4H-silicon carbide, vanadium on the silicon site, 4H polytype, charge 0, spin 1/2, on the quasi-cubic site of Si, about Cs symmetry, nucleus: V with 4 C at 1.95 to 1.99 Å, part of the defect and with the most spin by DFT-HSE06 (remark: transition-metal guests' couplings missed their lab check; the orbital term is left out, and may be large) -> smallest-magnitude principal value of the ⁵¹V hyperfine tensor 28.3 MHz, ⁵¹V principal hyperfine parameter A$_{ii}$ of intermediate magnitude 29.8 MHz, A(⁵¹V) principal value (largest in magnitude) -247 MHz, core part of the ⁵¹V Fermi-contact hyperfine constant A$_{FC}$ -251 MHz